Simulation summary

Cu₄CoSi₂S₇ (space group C2, monoclinic) / r2SCAN (remark: not the ground state) / calculated VBM–CBM gap: 0.55 eV
ordered LiSrAs₀.₇₅P₀.₂₅ (space group Pm, monoclinic) / HSE06 / shortest bond length from As to its first coordination sphere: 2.655 Å / longest As bond length in the first coordination shell: 3.232 Å